First-principles data

GGA-PBEsol run on trigonal Sn₂GeSi [P3m1, No. 156], neutral Sn-on-Ge antisite (SnGe) (next to 1 Si and 3 Sn), 32-atom supercell, elemental reference states finished: E_f = 0.26 eV
GGA-PBE run on orthorhombic WPtNi (010) surface [Imm2, No. 44], 5.6 Å thick film finished: γ_surf = 3.08 J/m²
SCAN run on tetragonal PbSn₄Te₅ (110) surface [I4/mmm, No. 139], 9.7 Å thick film finished: electron affinity (EA) = 3.90 eV
PET-OMat-S (machine-learned potential) run on trigonal MgZnO₂ [P3m1, No. 156], Cu at the Zn position (CuZn) (site 1 of 2), on 1 of 8 sublattice sites finished: ΔE_sub = 2.52 eV
GGA-PBEsol run on monoclinic Ag₃Cu₃AlSn [Pm, No. 6] finished: D(E) averaged from about 0.4 eV below to about 0.4 eV above EF = 0.281 states/eV per atom
GGA-PBE run on Pt2Al3 [P-3m1], (10-10) surface, 3.7 Å film finished: D(E) averaged from about 0.2 eV below to about 0.2 eV above EF = 0.555 states/eV per atom
GGA-PBEsol run on α-quartz GeO2 [P3221] (remark: doubtful) finished: direction-averaged hole mass mh (harmonic mean) = 5.213 m₀
GGA-PBEsol run on trigonal Mg₂Zn₂S₃Se (11-20) surface [P3m1, No. 156], 5.9 Å thick film finished: calculated lowest direct bandgap = 2.713 eV